With HSE06, we obtain for CrB-type vanadium monoboride (Cmcm) a calculated electronic band gap of 0.0 eV. As measured, it has a band gap of 0 eV (metallic, no gap).
Calculations on Pt₂FeNi₂Si₂ (platinum iron nickel silicide) (C2/m) with LDA+SOC yield an electronic DOS in a window of about ±0.4 eV centered on the Fermi energy of 0.805 states/eV per atom, a largest local magnetic moment (spin contribution) of 1.975 μB and a maximum absolute m_orb over all atomic sites of 0.040 μB.
With r2SCAN+rVV10, we obtain for a neutral sodium-site vacancy (V_Na) in sodium germanate (Na₂GeO₃) (Cm) (pure-element reservoirs, 36-atom supercell) (remark: doubtful: it includes the strain energy of another functional's geometry) a defect formation enthalpy ΔHf of 5.1 eV.
Calculations on a neutral N interstitial in ScIn6GaN8 (C2/m) (32-atom cell) with BEEF-vdW yield a net spin magnetisation per cell of 1 μB and a largest local magnetic moment (spin contribution) of 0.255 μB.
With r²SCAN, we obtain for a neutral selenium-site vacancy (V_Se) (next to 3 Mg and 1 Mn) in BaMg₂MnSe₄ (barium magnesium manganese selenide) (Cmcm) (pure-element reservoirs, 32-atom supercell) a defect formation enthalpy ΔHf of 3.5 eV.
Calculations on a neutral Ga-on-Hf antisite (4-fold site) in Hf6ZnGa2 (P-62m) (27-atom cell) with PBEsol yield an electronic DOS in a window of about ±0.4 eV centered on the Fermi energy of 0.841 states/eV per atom.
With rMS-RPBEl, we obtain for a (100) slab of UCuSb₂ (uranium copper antimonide) (P4/nmm) (6.4 Å thin film) an electronic DOS in a window of about ±0.2 eV centered on the Fermi energy of 1.142 states/eV per atom, a spin polarization near the Fermi level of 74.11 % and a largest local magnetic moment (spin contribution) of 2.438 μB.
With HSE06, we obtain for Ni4Si (I4/m) a calculated electronic band gap of 0.0 eV.
With r²SCAN, we obtain for bismuth at the tin position (Bi_Sn) in Mg₈SiSn₃ (Pm3̄m) (1-in-6 replacement) a lattice parameter a of 6.678 Å, a mean distance between the dopant and its 8 nearest neighbours of 3.019 Å and a lattice volume change on a per-atom basis of 0.991 %.
Calculations on MnAs₂F₁₂ (P1̄) with HSEsol (remark: doubtful) yield a hole eff. mass (directional harmonic avg.) of 6.193 m₀.
With HSE06, we obtain for S substituting for C in V3C (Cmcm) (1 in 6) a substitutional energy of -0.6 eV.
With HSE06, we obtain for a neutral As interstitial in RuPdAs (F-43m) (48-atom cell, from the pure elements) (remark: doubtful: it includes the strain energy of another functional's geometry) a defect formation enthalpy ΔHf of 0.6 eV.
Calculations on a neutral Li interstitial in Ga3Al2N2P3 (I-4m2) (50-atom cell) with r2SCAN+SOC yield a calculated largest energy gap near the Fermi level of 0.303 eV and a calculated electronic gap between occupied and empty levels of 0.000 eV.
Calculations on a neutral niobium-site vacancy (V_Nb) (4-fold site) in W₂Nb₂S₇Te (P1) (pure-element reservoirs, 24-atom supercell) with rVV10 yield a defect formation enthalpy ΔHf of 3.9 eV.
Calculations on the (100) surface of LaSc2Rh9 (C2/m) (12.6 Å film) with rVV10 yield a workfunction of 4.7 eV.
Calculations on Ni4Bi2Sb2As3P (P1) with PBEsol yield an electronic DOS in a window of about ±0.4 eV centered on the Fermi energy of 0.436 states/eV per atom and an energy relative to the composition-weighted average of Ni₂BiSbAs₂ and Ni₂BiSbP₂ in their P21 forms of 0.248 meV per atom.
With HISS, we obtain for a sheet of Sn2GeS2Se4 an E_vac − E_VBM of 6.8 eV.
Calculations on niobium at the titanium position (Nb_Ti) in Ti-Rh-Pt-Ga compound Ti₂RhPtGa₂ (P6̄m2) (Nb doping level: 16.7%) with r²SCAN yield an electronic DOS in a window of about ±0.4 eV centered on the Fermi energy of 0.550 states/eV per atom.
With GAM, we obtain for TaNbC₂ (tantalum niobium carbide) (P6̄m2) (remark: doubtful: the k-mesh, or the interpolation on it, may be too coarse) an electronic DOS in a window of about ±0.4 eV centered on the Fermi energy of 0.392 states/eV per atom.
With TASK, we obtain for the Eu-Ga-Al compound EuGa₂Al₂ (I4/mmm) (remark: doubtful: the run may have ended in a false, metastable or unconverged electronic or spin state) an electronic DOS in a window of about ±0.4 eV centered on the Fermi energy of 0.497 states/eV per atom, a spin polarization near the Fermi level of 54.71 % and a largest local magnetic moment (spin contribution) of 6.560 μB.
Calculations on niobium at the titanium position (Nb_Ti) (site 4 of 4) in HfZr₂Ti₅N₄ (hafnium zirconium titanium nitride) (Pmm2) (1-in-15 replacement) with PET-OMAD-S (machine-learned potential) yield a substitutional energy of 0.6 eV.
With SevenNet-l3i5 (machine-learned potential), we obtain for PtCu2Al (I-4m2) an elastic modulus C44 of 52.09 GPa, a ν (Hill average) of 0.384, a polycrystalline longitudinal elastic wave velocity vl of 4.431 km/s, a transverse wave speed cT in a polycrystalline solid of 1.923 km/s and a ΘD (elastic) of 272.2 K.
With HSE06, we obtain for the Mg-Mn-Ni compound Mg₂MnNi₃ (P6₃/mmc) an electronic DOS in a window of about ±0.4 eV centered on the Fermi energy of 0.390 states/eV per atom, a spin polarization near the Fermi level of -15.43 % and a largest local magnetic moment (spin contribution) of 3.938 μB.
Calculations on silicon at the gallium position (Si_Ga) in Y-Cu-Ga compound YCu₃Ga₂ (P6₃/mmc) (1-in-12 replacement) with SG4 (remark: doubtful: it includes the strain energy of another functional's geometry) yield a substitutional energy of -0.4 eV.